Simulation summary

crystal; symmetry; system; method; N(E) within ~0.2 eV of EF [states/eV per atom]
In2CeAs2; P-3m1, no. 164; constrained to the Li2CeAs2 lattice; r2SCAN; 0.936
NiRh4Al5; P4/m, no. 83; -; r2SCAN; 0.376